an O vacancy near the interface of amorphous SiO2 on amorphous InGaZnO4 (5.6 Å into the amorphous SiO2 from interface 1) was studied in DFT-HSE06 (remark: one site in one model; one charge is only metastable; a lower state of another sort isn't counted; this method missed its lab check), where its thermodynamic charge-state transition energy (+2/+1) measured from the valence band top of amorphous InGaZnO4 equals 3.46 eV. A Hf_Y-Hf_Y pair in cubic yttria (charge 0, on the Y site with 6 O at 2.25 to 2.33 Å) was studied in DFT-r2SCAN, where its Bader charge of one O atom 1.3 Å from the defect center equals -1.40 e, its mean Bader charge per atom for 2 O atoms lying 2.6 Å from the defect center equals -1.44 e, its Bader charge of one O atom 2.7 Å from the defect center equals -1.44 e, its mean Bader charge per atom for 2 O atoms lying 2.8 Å from the defect center equals -1.45 e, its Bader charge of one Y atom 2.9 Å from the defect center equals 2.21 e and its mean Bader charge per atom for 2 O atoms lying 3.1 Å from the defect center equals -1.46 e. Within RPBE//rev-vdW-DF2, the NH3 adsorbate on the Ir(211) slab with a pre-existing adlayer of 1.6 Cp rings/nm² (1.82 nm² cell) (remark: the same calculation in rev-vdW-DF2 missed its lab check on clean surfaces; the clean surface's cell may differ in width) is found to have a change in E_ads with respect to the pristine surface (positive = less strongly bound) of 0.30 eV. zinc-doped Hf0.5Zr0.5O2 in the polar Pca2_1 phase, Zn on 3.12% of cation sites with compensating V_O on 1.56% of O sites (clamped to the polar phase's (111) plane at 0% biaxial strain, in its own lowest orientation, one quasi-random Zr16Hf15ZnO63 cell) was studied in DFT-PBEsol (remark: not checked against measurements), where its energy relative to the polar orthorhombic Pca2_1 film equals 0.0 meV per formula unit. CH3F adsorbed on Al-terminated Ni2Al3(10-11) was studied in detailed balance with unit sticking on r2SCAN+rVV10//rev-vdW-DF2 (remark: the same calculation in rev-vdW-DF2 missed its lab check on binding energies), where its log10 of the desorption rate constant in s⁻¹ at 200 °C equals 10.5, its log10 of the desorption rate constant in s⁻¹ at 300 °C equals 11.1 and its log10 of the desorption rate constant in s⁻¹ at 400 °C equals 11.5. a vacant oxygen site near the boundary between amorphous Al2O3 and the (-201) face of β-phase Ga2O3 (1.4 Å into the amorphous Al2O3 from interface 1) was studied in TASK (remark: one site in one model; a metastable level in HSE06; the same calculation in HSE06 missed its lab check), where its ε(+1/0) above the β-Ga2O3 valence band maximum equals 2.89 eV. Within DFT-PBEsol, an isolated W adatom on W(110) with in-surface Cr at a concentration of 1/4 ML (remark: the added element's arrangement is assumed) is found to have a nearest-neighbor W distance at the saddle point of the minimum-barrier hop of 2.38 Å, a hTS of the easiest hop (zero at the clean surface's outermost atom) of 1.87 Å, a q_Bader at the saddle point of the easiest hop of -0.15 e and a magnitude of the adatom's Hirshfeld spin moment at the transition state of the lowest-barrier hop of 0.00 Bohr magnetons. The reaction Ti-O + NH3 → Ti-NH2 + H-O of one molecule with one Ti-O bond in SrTiO3 in non-crystalline form (at one 1.83 Å bond picked as typical, with the attacked Ti bonded to 5 O, and the leaving O to 2 Ti and 2 Sr at angles of 90°, 94° and 129° to the bond) was studied in transition-state theory on r2SCAN+rVV10 (remark: not checked against measurements; a learned potential made the glass; other bonds change too; the search is unsure in glasses with a metal; includes the molecule's move from another atom, where it may react more easily; the attacked bond doesn't fully break; no tunnelling or back reaction), where its intrinsic rate constant at 400 °C with the molecule in place at the bond (log10 of the value in s⁻¹) equals 5.7 and its intrinsic rate constant at 900 °C with the molecule in place at the bond (log10 of the value in s⁻¹) equals 8.8. the aqueous cleavage of the Si-Ge bond of Si(OH)-Ge at a corner of a ten-atom cage cut from silicon and capped with H, as on a (111) face, with Si elsewhere (a cluster model of SiGe) by HF (3 further explicit waters, etchant at 1 mol/L, associative path) was studied in PBE0-D3(BJ)/SMD//B3LYP-D4 (remark: this method missed its lab check; in ωB97M-V/SMD it lies below a neighboring minimum, so is no barrier from that side), where its Gibbs free energy change at 25 °C from the isolated reactants to the third transition state (transfer of hydrogen) equals 58.5 kJ mol⁻¹. An O atom (bonded to 2 In and 1 Ga; 2.75 Å from the defect) at an O vacancy holding two H (charge 0; as two H on metals; the missing O was bonded to 2 In and 2 Zn; nearest metals Zn at 1.8 Å, In at 2.2 Å, In at 2.4 Å, Zn at 2.6 Å and Ga at 3.3 Å) in amorphous InGaZnO_x (In/Ga/Zn molar ratio 1/1/2) was studied in LAK on r2SCAN geometries (remark: such values missed their lab check; a learned potential made the glass), where its C_Q(¹⁷O) equals 3.95 MHz. An O atom (bonded to 3 In and 1 Ga; 3.96 Å from the defect) at an O vacancy holding two H (charge 0; as two H on metals; the missing O was bonded to 2 In and 1 Ga; nearest metals Ga at 1.9 Å, In at 2.0 Å, In at 2.1 Å, In at 3.4 Å and In at 3.8 Å) in amorphous indium gallium oxide with an atomic In:Ga ratio of 2:1 was studied in HSE06 on r2SCAN geometries (remark: such values missed their lab check; a learned potential made the glass; the structure isn't a minimum in HSE06; includes a lasting rearrangement of the glass; the sign means little, as η is near 1), where its C_Q(¹⁷O) equals -2.49 MHz. CH2CH2OH adsorbed on Ru(0001) precovered with 4.9 C2H5 per nm² (1.02 nm² cell) was studied in RPBE//rev-vdW-DF2 (remark: the same calculation in rev-vdW-DF2 missed its lab check on clean surfaces; the layer has a lower arrangement that the search missed; the search may have missed a lower arrangement of the layer), where its formation energy w.r.t. CH4(g) + H2O(g) + H2(g) equals 3.42 eV and its change in E_ads with respect to the pristine surface (positive = less strongly bound) equals 0.92 eV.